Calculated properties

Ti-substituted Pca2₁ Hf0.5Zr0.5O2, 12.5% of cation sites (0 GPa, Hf14Zr14Ti4O64 quasirandom supercell, single configuration) was studied in HSE06 (remark: not checked against measurements; uncertain, as one strain is very soft), where its Hill average of the bulk modulus, K_H equals 117 GPa and its Hill shear modulus, G_H equals 90 GPa.
gaseous InMe3(PMe3) (name: trimethyl(trimethylphosphine)indium) was studied in ωB97X-D3(BJ), where its Hirshfeld charge of the indium atom equals 0.41 e, its Hirshfeld charge q(CH3) of each methyl ligand equals -0.24 e and its Hirshfeld charge on the trimethylphosphine ligand equals 0.33 e.
Within scalar-relativistic r²SCAN, the phosphorus–yttrium neutral-atom pair in isolation (lowest-energy state found, μ > 0 for Y(δ+) polarity) is found to have a dipole moment at R = 1.1 Å of 1.42 D, a dipole moment at R = 1.2 Å of 1.93 D, a dipole moment at R = 1.3 Å of 2.21 D, a dipole moment at R = 1.4 Å of 2.42 D, a dipole moment at R = 1.5 Å of 0.15 D and a dipole moment at R = 1.6 Å of 1.29 D.
Within r2SCAN, CoSn-type InNi (r2SCAN-relaxed structure) is found to have a Sharvin conductance per unit area through the (0001) plane of 0.915 ×10¹⁵ S/m², a Sharvin conductance per unit area through the (10-10) plane of 0.324 ×10¹⁵ S/m², a Sharvin conductance per unit area through the (11-20) plane of 0.326 ×10¹⁵ S/m² and a Sharvin conductance per unit area through the (10-11) plane of 0.709 ×10¹⁵ S/m².